First-principles data

| Formula | Space group | Case | Theory | Remark | Result |
|---|---|---|---|---|---|
| Mg<sub>2</sub>NiAu | Fm-3m, cubic | at the lattice parameters of Mg<sub>2</sub>NiCu | DFT-HSE06 | - | DOS within ~0.2 eV of E<sub>F</sub> 0.299 states/eV per atom; largest local magnetic moment (spin contribution) 0.000 μ_B |
| MgSr<sub>2</sub>Zn | Fm-3m, cubic | at the lattice parameters of MgLa<sub>2</sub>Zn | DFT-PBEsol | - | intrinsic resistivity at 300 K 26.2 uOhm cm |
| SrTiPt<sub>2</sub>Ga | I-4m2, tetragonal | biaxial ε<sub>∥</sub> = -1.5%, (001) plane | DFT-PBEsol | - | DOS within ~0.2 eV of E<sub>F</sub> 0.960 states/eV per atom; ΔE vs. the undeformed cell 3.390 meV/atom; mean in-plane stress σ<sub>∥</sub> (positive = tensile) -1.987 GPa |
| ZnAlAsO | Pca2<sub>1</sub>, orthorhombic | - | DFT-r2SCAN | doubtful | static dielectric constant κ 13.3 |